PBEsol gives Ba₂UCoO₆ [Fm3̄m] (remark: doubtful) a DOS near EF (about ±0.2 eV) of 0.557 states/eV per atom and a spin polarization near the Fermi level of -97.45 %.
vdW-DF-cx predicts that SrFeRhAs₂ [F222] (I4̄m2 ordering) has a DOS near EF (about ±0.4 eV) of 0.564 states/eV per atom.
HSE06 gives LiNi₂ [Pnma] (using the MgNi₂ cell parameters) a total magnetic moment per atom of 0.5 μB per atom.
optB88-vdW gives CoTi₂Te₄ [C2/m] (remark: doubtful: it includes the strain energy of another functional's geometry) an E_f of -0.5 eV per atom.
PBEsol+D3 predicts that KHg₂F₅ [Immm] (remark: doubtful: it includes the strain energy of another functional's geometry) has an E_f of -2.0 eV per atom.
LDA gives SiH4 [I-43m] a strong-absorption onset (α = 10 μm⁻¹) of 5.724 eV, an optical reflectivity at a wavelength of 589 nm of 10.23 %, a real refractive index (589 nm) of 1.940, an extinction coefficient at 589 nm of 0.000, a real refractive index (193 nm) of 2.409 and an extinction coefficient at 193 nm of 1.987.
MACE-MPA-0 (machine-learned potential) predicts that TaZnIn₂ [P4/mmm] (remark: without LO-TO splitting) has a highest phonon wavenumber at q = 0 (without LO–TO splitting) of 181 cm^-1.
PBEsol predicts that SrCaCr2O8 [I-4m2] (remark: doubtful: two programs disagree under PBEsol) has a lowest q = 0 optical phonon frequency ν_opt (minus sign if imaginary) of 51.40 cm^-1.
TM predicts that Pd3In7 [Im-3m] (+2.4% uniaxial strain along [001], other dimensions held) (remark: doubtful) has a DOS near EF (about ±0.4 eV) of 0.301 states/eV per atom.
HSE06 gives In₂GaSb₃ [C2/m] (Immm ordering) a calculated band gap of 0.0 eV.
LDA predicts that AuCd₂AlTe₄ [I4̄2m] (remark: doubtful: the gap is so narrow that the bands may be inverted) has a directionally averaged hole effective mass (harmonic mean) of 0.087 m0.
PBEsol predicts that MgHf₂C [R3m] has a K0 of 102 GPa.
LDA gives Ba2HfS4 [Pbam] (remark: doubtful: it includes the strain energy of another functional's geometry) an E_f of -2.1 eV per atom.
PBEsol+DMFT predicts that Hf₂VIn [P4/mmm] (-0.5% (001) biaxial strain) has a largest persistent d-electron local moment in the paramagnet of 0.876 μ_B, a maximum equal-time d-shell moment of 2.015 μ_B and a mass enhancement factor of 1.572.
rVV10 predicts that TiMnFePt [F4̄3m] has a DOS near EF (about ±0.2 eV) of 0.507 states/eV per atom, an average Fermi velocity of 2.931 10⁵ m/s, a spin polarization near the Fermi level of 45.57 %, a Hill shear modulus of 52.24 GPa, a Young's modulus E in the Hill approximation of 142.4 GPa and an elastic stiffness c11 of 208.2 GPa.
EAM (force field) gives Pt5Ag [P4/mmm] (+0.8% biaxial strain in the (100) plane) a mean atomic volume of 15 A^3/atom.